Computed values

Compound, Symmetry, Case, Method, Workfunction [eV]
Sr6ZnBi2, P-62m, "(10-10) surface, 22.9 Å film", PBEsol, 2.5
InBiO2(10-10) slab, R-3m, 8.7 Å film, r2SCAN+D3(BJ)-ATM, 3.7